wurtzite GaN alloyed with Ca and Zr at 16.7% and 16.7% of the cation sites, respectively, (0001) film, equibiaxial strain +2%, one SQS realization, cell contents Ga₃₂Ca₈Zr₈N₄₈ by LDA (remark: not checked against measurements) -> electromechanical coupling coefficient k_t² 15.3 %
4H-SiC (P63mc) with S on 1.56% of the C sites (7.6×10²⁰ cm⁻³), periodic array of neutral dopants, site beside 4 Si (hexagonal), at the undoped r2SCAN lattice, site symmetry m, no spin-orbit coupling by HSE06 on r²SCAN geometries (remark: not checked against measurements) -> computed E_g (undoped host) 3.136 eV
Al interstitial in a-W₃₆Si₁₄N₅₀, relaxation started from the biggest holes in the network, averaged over sites by PBEsol on r²SCAN geometries (remark: the same calculation in r2SCAN missed its lab check; a learned potential made the glass; the glass settled further at some sites; an estimate, as the glass settled further at some sites; single hops understate the barrier to diffusion) -> insertion energy at the transition state of the easiest hop, with respect to bulk Al 0.21 eV
H interstitial defect in amorphous SnO₂, mean of the values at the individual sites by HSE06 (remark: a learned potential made the glass; not checked against measurements; only 4 of 18 sites gave a value; in r2SCAN it would probably ionise first at some sites; a larger cell would probably lower r2SCAN's barrier at some sites) -> ΔE‡ of the lowest-barrier hop from H on metal to hydroxyl, defect charge -1 0.73 eV
non-crystalline In-Ga oxide of metal composition In:Ga = 2:1, Ga atom (with a share of the trapped electrons; neighbours O at 1.87, 1.95 and 1.97 Å; nearest metal In at 2.65 Å; 1.81 Å from the defect) at an O vacancy holding one H (charge -1; as H on metal; the missing O was bonded to 2 In and 1 Ga; nearest metals In at 1.6 Å, Ga at 1.8 Å, In at 2.2 Å, In at 3.5 Å and In at 3.5 Å) by r²SCAN ΔSCF (remark: not checked against measurements; a learned potential made the glass; it may ionize in a larger cell; metals trap two of the electrons, and in HSE06 such forms are almost never as stable as charge +1; without the cell's charged background, about 0.2 eV higher per unit of positive charge) -> gallium 2p core-level binding energy minus its mean value in the film without defects -0.39 eV
TiSi in Pnma, interstitial Br, most stable site, Br taken from Br2 gas by RPBE on rescaled r²SCAN geometries (remark: not checked against measurements; the lowest interstitial has a host atom off its site, which may take a high barrier to reach; in the undisturbed crystal it would dissolve less, bind to vacancies more strongly and perhaps move faster; the small cell strains the interstitial, raising its energy) -> E_sol (no ZPE) 6.47 eV, solution energy with zero-point vibrational energy (ZPVE) evaluated at the r2SCAN level 6.50 eV
siloxane-bridged bare quartz SiO₂(0001) (α phase), one impact of a neutral 25 eV Ne atom, incident along the normal, aimed at a point 0.1 Å from the highest Si atom, on a line that passes 1.57 Å from O at the top and 1.51 Å from O 0.1 Å below the top, slab at 0 K, at the moment of the greatest force on the projectile by r²SCAN+rVV10 on r²SCAN geometries (remark: not checked against measurements; one trajectory, not a mean) -> potential energy referenced to the undisturbed surface and a distant projectile 18.19 eV
monoclinic ZrO₂ in P2₁/c, substitutional S on the O site, charge +1, spin 1/2, on the O site with 3 Zr at a mean 2.09 Å, about C1 symmetry, nucleus: O with 3 Zr at 2.07 to 2.25 Å and 1 S at 2.34 Å, 2.34 Å from the atom with the most spin by HSE06 (remark: this charge is never the stable one) -> isotropic ¹⁷O hyperfine constant A_iso -55.2 MHz, ¹⁷O anisotropic HFCC A_aniso (A∥ = A_iso + 2A_aniso) -46.0 MHz, nuclear quadrupole coupling constant of ¹⁷O -3.28 MHz, η 0.29, integrated spin magnetization in the atom's Voronoi volume 0.276 electrons, s-projected spin magnetization within the atom's PAW sphere 0.008 electrons
WSi₂ in I4/mmm, Rh diffusion by exchange with a vacancy, W sublattice, paired with V_W, rich limits at the elemental references or the onset of spontaneous vacancy formation, other compounds not considered by PBEsol on r²SCAN geometries (remark: the same calculation in r2SCAN missed its lab check; may not be converged with the cell's size; an upper bound; diffusion in real samples may be far faster) -> activation energy for diffusion including vacancy formation in the tungsten-rich limit 9.59 eV, activation energy for diffusion including vacancy formation in the silicon-rich limit 8.25 eV
HfO2 in Pca21, In on Hf's site, charge +1, spin 1, about C1 symmetry, nucleus: Hf with 7 O at 2.04 to 2.21 Å, 2.18 Å from the atom with the most spin by r²SCAN on HSE06 geometries (remark: a lower, rearranged state exists; the electron may be partly the host's own) -> integrated spin magnetization in the atom's Voronoi volume -0.015 electrons
reaction 2 NiCp2(g) + 3 [Al(CH3)2Cl]2(g) + 31/6 H2(g) → Ni2Al3(s) + 3 Al(CH3)Cl2(g) + 4 CpH(g) + 2/3 C2H4(g) + 23/3 CH4(g) by RPBE//rev-vdW-DF2 (remark: this method missed its lab check, putting depositions too far uphill) -> electronic energy of reaction -6.23 eV, ΔG_rxn (200 °C, each gas at 1 bar) -8.87 eV, ΔG_rxn (300 °C, each gas at 1 bar) -9.54 eV, ΔG_rxn (400 °C, each gas at 1 bar) -10.16 eV
WN in Pm-3m, interstitial Mg by optB86b-vdW on r²SCAN geometries (remark: not checked against measurements) -> E_sol(Mg) vs. bulk Mg -1.23 eV
SiO₂ on 4H-SiC(0001) and (000-1), C atom (bonded to 3 Si at 1.78 to 1.79 Å; 1.9 Å from the defect's centre; 6.4 Å into the 4H-SiC from the interface at the Si face (0001) of 4H-SiC) at a Si vacancy (charge -2; 5.8 Å into the 4H-SiC from the interface at the Si face (0001) of 4H-SiC) in a stack by HSE06 ΔSCF (remark: atoms' shifts narrowly missed their lab check; one small model of the interface) -> C 1s chemical shift relative to the same atom in the absence of the defect -2.66 eV
rock salt MgO, substitutional Rh on the Mg site, charge 0, spin 1/2, about D4h symmetry, nucleus: Mg with 6 O at 2.09 to 2.10 Å, 4.22 Å from the atom with the most spin, mean of 4 alike by HSE06 (remark: the isotropic part lacks core polarization) -> ²⁵Mg Fermi contact term a_iso -0.73 MHz, anisotropic ²⁵Mg hyperfine coupling constant b (A∥ = a + 2b) -0.10 MHz
4H-SiC, substitutional Al on the Si site next to interstitial C, ground-state structure at each charge state q by DD-r²SCAN (remark: its two charges lie on unlike sites or axes; not checked against measurements) -> (0/+) donor level above the valence band 1.58 eV, pressure coefficient of the energy separation from the VBM up to the (+1/0) level 0 meV/GPa, pressure coefficient of E_C − ε(+1/0) 3 meV/GPa
a-HfO₂/a-SiO₂ stack, O atom (bonded to 2 Si at 1.69 to 1.71 Å and 1 Hf at 2.40 Å; 3.3 Å from the defect's centre; 1.5 Å into the amorphous SiO2 from the interface) at interstitial O (charge -2; 1.4 Å into the amorphous SiO2 from the interface) in a stack by HSE06 (remark: one small model of the interface; includes a wider rearrangement of the stack) -> ground-state O partial charge from intrinsic atomic orbitals -0.89 e
initially bare hexagonal La2O3(0001), after replacing 7.5 O per nm² by 2 Cl each, 1.20 nm² cell by rev-vdW-DF2//r²SCAN+rVV10 (remark: a rebuilt layer, which a real surface needn't reach) -> shift of the vacuum level from the unmodified surface, relative to the potential deep in the slab 1.54 eV
gaseous Te(NMe2)2, name: bis(dimethylamido)tellurium by binary-encounter-Bethe (BEB) theory on G0W0 levels//ωB97X-D3(BJ) (remark: not checked against measurements) -> total electron-impact ionization cross section at 8 eV 0.0439 Å², total electron-impact ionization cross section at 10 eV 1.17 Å², total electron-impact ionization cross section at 12 eV 2.54 Å², total electron-impact ionization cross section at 15 eV 4.96 Å², total electron-impact ionization cross section at 20 eV 10.0 Å², total electron-impact ionization cross section at 30 eV 17.0 Å²
perovskite (BaTiO₃)_8 containing 1 Ti-site Zn and 2 Ba-site La, most stable ordering identified (Cm), optimized at zero stress by r²SCAN+rVV10 (remark: not checked against measurements) -> fractional contribution of oxygen to the valence band edge 0.77, fractional contribution of zinc to the valence band edge 0.17, fractional contribution of titanium to the valence band edge 0.05, titanium character of the conduction-band-edge states 0.91, oxygen character of the conduction-band-edge states 0.07
interfacial diffusion of Nb at the Mo(110)/TiN(111) coincidence interface with Ti-terminated TiN, 14:13 lattice match, 0.8° rotation, strains of 0.2% and -2.7% in TiN by PBEsol (remark: the same calculation in r2SCAN missed its lab check; an idealized interface) -> Arrhenius activation energy for diffusion along [-111], including any point-defect formation term 4.18 eV, Arrhenius activation energy for diffusion along [1-12], including any point-defect formation term 4.18 eV, change in diffusion activation energy from bulk to boundary (direction of lowest activation energy) -0.09 eV, Q_gb − Q_v + E_seg (minimum over directions, E_seg < 0 for segregation) -0.03 eV
TaN in P-6m2, La diffusion by exchange with a vacancy, substitutional on the Ta site, paired with V_Ta by RPBE on r²SCAN geometries (remark: not checked against measurements; may not be converged with the cell's size; a structure wasn't relaxed in its final electronic state) -> vacancy–solute binding energy, positive for attraction 1.88 eV
Cl-saturated Ge(111) (one Cl bonded to each top Ge atom) after 6.4 Cl per nm² has been adsorbed, 1.25 nm² surface cell by HSE06//r²SCAN+rVV10 (remark: a rebuilt layer, which a real surface needn't reach; r2SCAN+rVV10 missed its lab check on level shifts) -> HOMO level of the slab's upper half relative to vacuum -6.64 eV, LUMO energy of the top half of the slab with respect to the vacuum level -5.40 eV
freestanding monolayer h-BN with Mn substituted at the B site by rev-vdW-DF2 (remark: such values missed their lab check) -> (0/+) donor level above the valence band 0.60 eV, ε(+1/0) vs. vacuum -5.38 eV, (−/0) acceptor level above the valence band 3.12 eV, ε(0/-1) vs. vacuum -2.86 eV
ZnO in the NaCl (B1) structure with 2.08% germanium on the metal sites and compensating metal vacancies on 2.08% of them, fully relaxed, single Zn₄₆GeO₄₈ SQS by LDA (remark: the same calculation in HSE06 missed its lab check) -> computed band gap (counting any defect levels) 1.1 eV